DFT results

nickel monosilicide [Pnma], H-O pair (interstitial H and O off-centre on a vacant Ni site), MnP structure type, 96 lattice sites, pair separation 4.38 Å, no common host nearest neighbours, H with 3 Ni and 2 Si nearest neighbours, O with 3 Si nearest neighbours
functional: DFT (r2SCAN)
remark: not checked against measurements; may include binding to the vacancy beside O
binding energy (positive if they attract): 0.027 eV

metallic rhodium [Fm-3m], Mn-O pair (Mn on Rh's site and interstitial O), supercell of 108 sites, d_pair = 1.81 Å, no host neighbors in common, CN(O–Rh) = 3
functional: PBEsol on rescaled r²SCAN geometries
remark: not checked against measurements
binding energy (positive if they attract): 0.808 eV

lone Sn atom on a substrate-free pristine 1T-PtS2 single layer
functional: r²SCAN+rVV10
remark: this method missed its lab check; may not be converged; at its deepest site the atom has taken the place of one Pt, which it pushed off
binding energy (at its deepest site, against the free atom, positive if bound): 2.28 eV
energy relative to bulk Sn (at its deepest site): 1.11 eV

copper [Fm-3m], Mg-P pair (Mg on Cu's site and P on Cu's site), cell with 108 lattice sites, actual separation 3.58 Å, nominal site separation 3.57 Å, 4 mutual host neighbours
functional: DFT (r2SCAN)
remark: this method missed its lab check on indium's pairs in Cu and Ag; may not be converged with the k-mesh
binding energy (positive if they attract): -0.009 eV

one Al atom on free-standing pristine monolayer 1H-WSe2, at 4% biaxial tension
functional: r²SCAN+rVV10
remark: this method missed its lab check; at its deepest site the atom has taken the place of one W, which it pushed off
binding energy (at its deepest site, against the free atom, positive if bound): 1.71 eV
energy relative to bulk Al (at its deepest site): 2.02 eV

ruthenium metal [P63/mmc], O-S pair (interstitial O and S on Ru's site), supercell with 96 lattice sites
functional: PBEsol on rescaled r²SCAN geometries
remark: not checked against measurements; the interaction reaches far, so further shells and periodic images may matter
binding energy (of the most stable configuration found, positive if they attract): 1.344 eV

aluminium [Fm-3m], Cu-S pair (Cu on Al's site and S off-centre on a vacant Al site), supercell with 108 lattice sites
functional: PBEsol on rescaled r²SCAN geometries
remark: the same calculation in r2SCAN missed its lab check on indium's pairs in Cu and Ag; may include binding to the vacancy beside S; may not be converged with the k-mesh
binding energy (of the most stable configuration found, positive if they attract): 0.088 eV

Cs single atom on defective free-standing 1H-WS2 monolayer with a four-atom vacancy (1 W + 3 neighbouring S) cut from the upper side
functional: RPBE on r²SCAN+rVV10 geometries
remark: the same calculation in r2SCAN+rVV10 missed its lab check
binding energy (at its deepest site, against the free atom, positive if bound): 2.38 eV
energy relative to the free atom (at the transition state for passing through): 3.10 eV
energy relative to an adatom on the pristine sheet (at its deepest site): -1.49 eV
energy relative to an adatom on the pristine sheet (at the transition state for passing through): 3.99 eV

one Sc atom on free-standing monolayer h-BN with a four-atom hole (one N and its three neighbours) whose 6 rim atoms each carry one H
functional: r²SCAN+rVV10
remark: this method missed its lab check; a lower state that displaces an atom of the sheet isn't counted
binding energy (at its deepest site, against the free atom, positive if bound): 0.60 eV
energy relative to bulk Sc (at its deepest site): 3.59 eV
energy relative to an adatom on the pristine sheet (at its deepest site): 0.05 eV

molybdenum [Im-3m], Ta-N pair (Ta on Mo's site and interstitial N), cell with 108 lattice sites, defect–defect distance 2.19 Å, 4 bridging host atoms, N 5-fold coordinated to Mo
functional: DFT (r2SCAN)
remark: not checked against measurements
binding energy (positive if they attract): 0.254 eV

isolated Cr atom on suspended defect-free graphene, strained 2% biaxially in tension
functional: RPBE on r²SCAN+rVV10 geometries
remark: the same calculation in r2SCAN+rVV10 missed its lab check
binding energy (at its deepest site, against the free atom, positive if bound): 0.04 eV
energy relative to the free atom (at the transition state for passing through): 7.11 eV

single W atom on freestanding 1H-MoS2 monolayer with two adjacent S column vacancies (four S atoms missing)
functional: HSE06+rVV10 on r²SCAN+rVV10 geometries
remark: the same calculation in r2SCAN+rVV10 missed its lab check; at its deepest site the atom has taken the place of one Mo, which it pushed off
binding energy (at its deepest site, against the free atom, positive if bound): 6.85 eV
energy relative to an adatom on the pristine sheet (at its deepest site): -5.02 eV

one Pb atom on free-standing monolayer 1H-MoSe2 with O in place of one Se of the upper face
functional: rev-vdW-DF2 on r²SCAN+rVV10 geometries
remark: the same calculation in r2SCAN+rVV10 missed its lab check
binding energy (at its deepest site, against the free atom, positive if bound): 1.39 eV
energy relative to the free atom (at the transition state for passing through): 3.72 eV
energy relative to an adatom on the pristine sheet (at its deepest site): -0.32 eV
energy relative to an adatom on the pristine sheet (at the transition state for passing through): 4.80 eV

one Br atom on free-standing graphene with a 21.8° tilt boundary of pentagons and heptagons
functional: r²SCAN+rVV10
remark: barely checked against measurements; a lower site may be missing
binding energy (at its deepest site, against the free atom, positive if bound): 0.79 eV
energy relative to ½ Br2 (at its deepest site): 0.37 eV
energy relative to an adatom on the pristine sheet (at its deepest site): -0.05 eV

single Cl atom on a freestanding 1H-WS2 monolayer with one S vacancy in the top surface
functional: r²SCAN+rVV10
remark: barely checked against measurements
binding energy (at its deepest site, against the free atom, positive if bound): 2.87 eV
energy relative to ½ Cl2 (at its deepest site): -1.58 eV
energy relative to an adatom on the pristine sheet (at its deepest site): -2.08 eV

one S atom on free-standing graphene with a trivacancy
functional: r²SCAN+rVV10
remark: barely checked against measurements
binding energy (at its deepest site, against the free atom, positive if bound): 6.01 eV
energy relative to an adatom on the pristine sheet (at its deepest site): -5.44 eV

one Cr atom on free-standing pristine monolayer 1H-WSe2, at 4% biaxial tension
functional: r²SCAN+rVV10
remark: this method missed its lab check
binding energy (at its deepest site, against the free atom, positive if bound): 1.17 eV
energy relative to bulk Cr (at its deepest site): 2.58 eV

wolfram [Im-3m], Al-O pair (Al on W's site and interstitial O), supercell of 108 sites, pair distance 3.64 Å, 1 shared host neighbour, O with 4 neighbouring W
functional: PBEsol on rescaled r²SCAN geometries
remark: not checked against measurements; the interaction reaches far, so further shells and periodic images may matter
binding energy (positive if they attract): 0.028 eV

one In atom on free-standing single-layer 1H-MoS2 with 2 S vacancies at nearest separation across the two faces, at +4% (tensile) biaxial strain
functional: rev-vdW-DF2 on r²SCAN+rVV10 geometries
remark: the same calculation in r2SCAN+rVV10 missed its lab check
binding energy (at its deepest site, against the free atom, positive if bound): 2.63 eV
energy relative to an adatom on the pristine sheet (at its deepest site): -0.77 eV

ruthenium monoaluminide [Pm-3m], C-C pair (interstitial C), structure type: CsCl, supercell size: 108 sites
functional: RPBE on rescaled r²SCAN geometries
remark: not checked against measurements
binding energy (of the most stable configuration found, positive if they attract): -0.039 eV

one Se atom on unsupported pristine monolayer WSe2 in the 1H phase
functional: rev-vdW-DF2 on r²SCAN+rVV10 geometries
remark: barely checked against measurements
binding energy (at its deepest site, against the free atom, positive if bound): 1.44 eV

Cd single atom on defective free-standing 1H-MoSe2 monolayer with a seven-atom vacancy (1 Mo + its 6 Se neighbours)
functional: HSE06+rVV10 on r²SCAN+rVV10 geometries
remark: the same calculation in r2SCAN+rVV10 missed its lab check; the empty opening is metastable
binding energy (at its deepest site, against the free atom, positive if bound): 3.43 eV
energy relative to an adatom on the pristine sheet (at its deepest site): -3.17 eV

one B atom on free-standing monolayer h-BN with a six-atom hole (one ring) whose 6 rim atoms each carry one H
functional: r²SCAN+rVV10
remark: barely checked against measurements; a lower state that displaces an atom of the sheet isn't counted
binding energy (at its deepest site, against the free atom, positive if bound): 1.17 eV
energy relative to an adatom on the pristine sheet (at its deepest site): -0.53 eV

single Sc adatom on suspended graphene containing a divacancy with its 4 edge atoms alternately replaced by N and O
functional: RPBE on r²SCAN+rVV10 geometries
remark: the same calculation in r2SCAN+rVV10 missed its lab check
binding energy (at its deepest site, against the free atom, positive if bound): 4.18 eV
energy relative to the free atom (at the transition state for passing through): -3.45 eV
energy relative to an adatom on the pristine sheet (at its deepest site): -3.32 eV
energy relative to an adatom on the pristine sheet (at the transition state for passing through): -2.59 eV

CuAl2 [I4/mcm], Mn-H pair (Mn on Cu's site and interstitial H), θ phase structure, 96-site supercell, 1.60 Å apart, sharing 3 host neighbours, H beside 3 Al
functional: DFT (r2SCAN)
remark: not checked against measurements; the functionals find different magnetic states; may not be converged with the k-mesh
binding energy (positive if they attract): -0.007 eV

iridium [Fm-3m], F-O pair (F off-centre on a vacant Ir site and O off-centre on a vacant Ir site), 108-site supercell, r = 2.22 Å, lattice-site spacing 2.72 Å, no neighbours of the host in common, F with 3 Ir neighbours, O with 2 Ir neighbours
functional: PBEsol on rescaled r²SCAN geometries
remark: the same calculation in r2SCAN missed its lab check on indium's pairs in Cu and Ag; may include binding to the vacancies beside the guests; the interaction reaches far, so further shells and periodic images may matter
binding energy (positive if they attract): 0.623 eV

lone strontium atom on a free-standing one-layer 1T-HfSe2 membrane with one missing Se atom in the top face
functional: RPBE on r²SCAN+rVV10 geometries
remark: the same calculation in r2SCAN+rVV10 missed its lab check
binding energy (at its deepest site, against the free atom, positive if bound): 2.53 eV
energy relative to an adatom on the pristine sheet (at its deepest site): 0.14 eV

one rhenium atom on an unsupported 1T-HfSe2 monolayer with two selenium vacancies, one on each side, at the closest possible distance
functional: HSE06+rVV10 on r²SCAN+rVV10 geometries
remark: the same calculation in r2SCAN+rVV10 missed its lab check; may not be converged; the empty opening is metastable
binding energy (at its deepest site, against the free atom, positive if bound): 5.62 eV
energy relative to the free atom (at the transition state for passing through): -4.29 eV
energy relative to an adatom on the pristine sheet (at its deepest site): -2.24 eV
energy relative to an adatom on the pristine sheet (at the transition state for passing through): -0.91 eV

one C atom on free-standing graphene with a four-atom hole (one C and its three neighbours)
functional: RPBE-D3(0) on r²SCAN+rVV10 geometries
remark: barely checked against measurements
binding energy (at its deepest site, against the free atom, positive if bound): 7.60 eV
energy relative to an adatom on the pristine sheet (at its deepest site): -6.46 eV

Hf adatom on free-standing O-doped 1H-MoSe2 monolayer (one upper-face Se replaced by O)
functional: HSE06+rVV10 on r²SCAN+rVV10 geometries
remark: the same calculation in r2SCAN+rVV10 missed its lab check; at its deepest site the atom has taken the place of one Mo, which it pushed off; a lower state that displaces an atom of the sheet isn't counted
binding energy (at its deepest site, against the free atom, positive if bound): 4.52 eV
energy relative to an adatom on the pristine sheet (at its deepest site): -2.31 eV

K single atom on defective free-standing 1H-MoSe2 monolayer with a four-atom vacancy (1 Mo + 3 neighbouring Se) cut from the upper side
functional: r²SCAN+rVV10
remark: this method missed its lab check
binding energy (at its deepest site, against the free atom, positive if bound): 2.82 eV
energy relative to the free atom (at the transition state for passing through): -0.24 eV
energy relative to bulk K (at its deepest site): -1.90 eV
energy relative to bulk K (at the transition state for passing through): 0.68 eV
energy relative to an adatom on the pristine sheet (at its deepest site): -1.20 eV
energy relative to an adatom on the pristine sheet (at the transition state for passing through): 1.37 eV